DFT results

[r²SCAN+SOC] Zr-Ir-Ga compound Zr3IrGa5 (space group P31m, no. 157): D(E) averaged from about 0.4 eV below to about 0.4 eV above E_F = 0.407 states/eV per atom
[r²SCAN+D3(BJ)] Ti-V-Ir compound TiV2Ir (space group F-43m, no. 216), neutral Ir-site vacancy, 32-atom host supercell (remark: doubtful: the cells may be in different spin or electronic states, so their differences needn't come from the stated change): D(E) averaged from about 0.4 eV below to about 0.4 eV above E_F = 0.658 states/eV per atom, net μ_spin per cell = 9.246 μB